Calculated properties

amorphous indium zinc oxide with an atomic In:Zn ratio of 5:1, In atom (bonded to 6 O; 2.67 Å from the defect) at an O vacancy holding two H (charge +2; as one H on metal and a hydroxyl; the missing O was bonded to 3 In; nearest metals In at 2.0 Å, In at 2.3 Å, In at 2.7 Å, Zn at 2.8 Å and In at 3.5 Å) by r2SCAN meta-GGA (remark: not checked against measurements; a learned potential made the glass; without the cell's charged background, about 0.2 eV higher per unit of positive charge; with the core hole its sign may differ) -> initial-state In 1s binding-energy shift (relative to its element's mean in the defect-free film) 0.63 eV, initial-state In 1s binding-energy shift (relative to the same atom without the defect) 0.68 eV
rhombohedral AlF3, S on the F site by DD-RSH-CAM (remark: this method missed its lab check) -> lowest stable charge -1 e
SiH3CH2CHCH2* → CH2CHCH2* + SiH3* on Co/Si-terminated CoSi2(110) by RPBE//rev-vdW-DF2 (remark: the path may rise further; it probably has a faster way to split; only an estimate, as no saddle converged) -> activation barrier from the adsorbed reactant 1.31 eV, energy of the transition state relative to the gas-phase reactant 0.78 eV
t-HfO2 (112) slab in vacuum (P42/nmc, 8 cation layers), indices referred to a 3.6 × 3.6 × 5.2 Å cell, 1 O adsorbed as peroxide per 36 Å² surface cell on each side by r2SCAN+rVV10 (remark: not checked against measurements) -> magnitude of the difference between its faces' vacuum levels 0.00 eV
zircon-type HfSiO4, Bi on the Hf site, N↑ − N↓ equivalent to 1 μB at q = 0 and 0 μB at q = -1 by HSE06 hybrid DFT (remark: such values missed their lab check) -> emission width at 0 K (electron capture at charge 0) 0.61 eV, emission width at 0 K (hole capture at charge -1) 0.55 eV
diffusion of the pair of substitutional Mn and a vacancy on Al sites along the Σ5 (310)[001] symmetric tilt grain boundary in L12 Al3Sc by RPBE (remark: not checked against measurements) -> migration barrier (along [001]) 1.81 eV, migration barrier (along [1-30]) 3.20 eV, migration barrier in the easiest direction minus the bulk's 0.73 eV, migration barrier in the easiest direction minus the bulk's, plus the segregation energy -1.31 eV
Tl-doped InGaZnO4 (R3m, 11.1% of Zn sites substituted, 1.4×10²¹ cm⁻³), crystal with separate Ga and Zn layers, neutral dopants in a periodic supercell, undoped r2SCAN lattice parameters, without SOC by LAK on r2SCAN geometries (remark: the same calculation in HSE06 missed its lab check) -> rise of the absorption edge (undoped host with as many electrons in rigid bands) 1.323 eV, optical effective mass (undoped host with as many electrons in rigid bands) 0.466 m_e, unscreened plasma energy (undoped host with as many electrons in rigid bands) 2.01 eV
AlI3* dissociation to AlI2* and I* on the Al/Rh-terminated RhAl(110) surface at a preadsorbed F coverage of 11.9 nm⁻², in-plane cell area 1.01 nm² by rev-vdW-DF2 (remark: the layer has a lower arrangement that the search missed; the saddle has no imaginary mode on a rigid slab; the surface itself rearranges; counts from the reactant's rearranged layer; may include a further rebuilding of the surface) -> Al-I distance in the transition state (breaking bond) 2.69 Å, net Bader charge on the adsorbate in the transition state 0.79 e, zero-point correction to the forward barrier -0.01 eV
the aqueous cleavage of the Zr-O bond of Zr(OH)3-OZr(OH)3 (a cluster model of ZrO2) by two HF, 3 further explicit waters, etchant at 1 mol/L, its parts already together, a path on which the metal first binds the new group by ωB97M-V/C-PCM//B3LYP-D4 (remark: this method missed its lab check; the metal has fewer neighbors than in many solids, so may react far more easily than its film; the metal may hold too few waters; ωB97M-V's barriers on metals are below measured ones; forms with a further bridge, which can be much lower, were left out) -> log10 of the Eyring rate per bond in s⁻¹ (25 °C, 1 mol/L of preassociated etchant) 1.1
dissociation of an isolated ReOF5 molecule into ReOF4 and F⁻ upon capture of a free electron by CCSD(T)//ωB97X-D3(BJ) (remark: not checked against measurements; some of this molecule's thresholds have a large triples correction) -> thermochemical threshold energy at 0 K -0.58 eV
GaSb (space group F-43m) doped with 5.5×10²⁰ cm⁻³ Si occupying 3.12% of the Sb sublattice, periodically repeated neutral impurity, at the pure host's r2SCAN+rVV10 lattice constants, SOC not included by LAK on r2SCAN geometries (remark: the same calculation in HSE06 missed its lab check) -> calculated change in the band gap on doping (between the host-like band edges) -0.006 eV
capacitor stack at 0 V (film: wurtzite AlN (0001), both electrodes: Ru (0001)), 16 cation planes, hcp Ru clamped to the film's in-plane lattice parameter, abrupt single-domain supercell by PBEsol on r2SCAN+rVV10 geometries (remark: the same calculation in r2SCAN+rVV10 missed its lab check; sensitive to the k-mesh; includes any change in the interface's bonding) -> change in the electron barrier on polarization switching (pointing away from the electrode minus toward it) -0.16 eV
(101)-oriented alpha-cristobalite SiO2 with 4.9 Q3 Si-OH surface sites per nm², band of the bend of CH bonded to two C and Ru (mixed with the C-C stretch of CH bonded to two C and Ru; the highest in wavenumber of 6 such; 2 modes per cell) at the reacting site before the step O-Ru(C5H5)(CO)2* + H2O → O-Ru(OH)(CO)2* + CpH (earlier: RuCpEt(CO)2 binds at O-H and loses Et as C2H6), in-plane cell area of 1.6 nm² by rev-vdW-DF2 (remark: such values missed their lab check in r2SCAN+rVV10) -> harmonic wavenumber (intensity-weighted mean) 1411 cm-1
bulk ZnTe (F-43m) in which Br substitutes for 6.25% of the Te (N_Br = 1.1×10²¹ cm⁻³), periodically repeated neutral impurity, at the pure host's r2SCAN+rVV10 lattice constants, SOC not included by HSE06 on r2SCAN geometries (remark: not checked against measurements; the band is ill-defined at some k-points) -> spectral weight kept by the unfolded band (at the Fermi surface) 55 %, share of the band on Br (at the Fermi surface) 6.1 %, share of the band on the replaced atom before doping (at the Fermi surface) 2.9 %
amorphous gallium zinc oxide with an atomic Ga:Zn ratio of 5:1, Ga atom (with a share of the trapped electrons; neighbours O at 1.86 and 1.98 Å; H at 1.63 Å; nearest metal Ga at 2.56 Å; 1.62 Å from the defect) at an O vacancy with one H 2.9 Å away (charge -1; as H on metal; the missing O was bonded to 3 Ga; the metals nearest to the vacant site are Ga at 1.5 Å, Ga at 1.6 Å, Ga at 2.1 Å, Ga at 3.1 Å and Ga at 3.5 Å) by r2SCAN ΔSCF (remark: not checked against measurements; a learned potential made the glass; metals trap two of the electrons; without the cell's charged background, about 0.2 eV higher per unit of positive charge) -> core-level Ga 2p binding-energy shift (relative to its element's mean in the defect-free film) -0.59 eV
zincblende BN, Si on the B site, charge 0, spin 1/2, about C3v symmetry, nucleus: N with 4 B at 1.57 Å, 4.67 Å from the atom with the most spin by PBEsol on HSE06 geometries (remark: this charge is never the stable one; the cell is far too small for this state) -> isotropic ¹⁴N hyperfine coupling a 13.8 MHz, axial ¹⁴N hyperfine coupling b (A∥ = a + 2b) 0.02 MHz, quadrupole coupling eQVzz/h of ¹⁴N -0.04 MHz, net spin on the atom (in its Voronoi cell) 0.004 electrons
clean aluminum (111) surface, ordered monolayer of the alcohol C8H18O (R-OH → RO* + ½ H2, R = octyl), 3.63 molecules/nm², 1 per cell by rev-vdW-DF2 (remark: this kind of calculation missed its lab check; such tilts were far too large) -> tilt of the tails from the surface normal 50 degrees
zincblende BAs, Be on the B site, charge -1, atom: As with 3 B at 2.06 Å and 1 Be at 2.13 Å, 2.1 Å from the defect by HSE06 ΔSCF on r2SCAN geometries (remark: such values missed their lab check; one k-point can split like atoms by about 0.3 eV) -> core-level As 3d binding-energy shift (relative to the perfect crystal) -1.05 eV
F at the Σ7 (0001) twist boundary in hexagonal close-packed Ru, solute concentration at the boundary of 1 atom/1.33 nm² by DFT (PBEsol) (remark: only its sign in r2SCAN was checked against measurements) -> Rice-Wang change in the work of separation per solute atom (negative if embrittling) (solute left where the cleavage finds it) -2.28 eV
a Ga vacancy near the interface of SiO2 on the polar faces of Al0.25Ga0.75N, 3.9 Å into the Al0.25Ga0.75N from interface 2, the N face, (000-1), of Al0.25Ga0.75N against SiO2, at a site bonded to 4 N by HSE06 hybrid DFT (remark: one site in one model; this method missed its lab check) -> isotropic N-14 hyperfine coupling of the atom with the most spin (charge state -1) 18.5 MHz
pristine fcc Cu, tension normal to (320) at 0 K, lateral lattice fixed, no shear, smallest cell so no slip is possible, tensile stress positive by r2SCAN meta-GGA -> normal stress (at 36% strain) 22.1 GPa, normal stress (at 36.75% strain) 22.1 GPa, normal stress (at 37.5% strain) 22.1 GPa, normal stress (at 39% strain) 22.0 GPa, normal stress (at 42% strain) 21.9 GPa, normal stress (at 45% strain) 21.8 GPa
H interstitial defect in amorphous InGaZnO4, averaged over 4 sites with In1Ga1 surroundings by HSE06 hybrid DFT (remark: a learned potential made the glass; probably too shallow; leaves out levels buried in the valence band) -> filled Kohn-Sham level of H relative to the conduction band minimum (charge -1) -2.17 eV
amorphous indium gallium oxide with an atomic In:Ga ratio of 2:1, Ga atom (bonded to 6 O; 2.57 Å from the defect) at an O vacancy holding two H (charge +2; as one H on metal and a hydroxyl; the missing O was bonded to 2 In and 2 Ga; nearest metals Ga at 1.8 Å, Ga at 1.9 Å, In at 2.7 Å, In at 3.2 Å and Ga at 3.5 Å) by r2SCAN meta-GGA (remark: not checked against measurements; a learned potential made the glass; includes a lasting rearrangement of the glass; without the cell's charged background, about 0.2 eV higher per unit of positive charge; with the core hole its sign may differ) -> initial-state Ga 1s binding-energy shift (relative to its element's mean in the defect-free film) -0.06 eV, initial-state Ga 1s binding-energy shift (relative to the same atom without the defect) 0.24 eV
C6H6O binding to [TiO(H2O)5]²⁺ in water (giving [Ti(C6H5O)(OH)(H2O)4]²⁺ + H2O), ligand, in any protonation state: phenolate by ωB97M-V/C-PCM//B3LYP-D4 with no outer waters (remark: not checked against measurements, and ωB97M-V/SMD's mean absolute error on binding constants is 9.3 log units) -> log10 of the equilibrium constant at 25 °C -2.8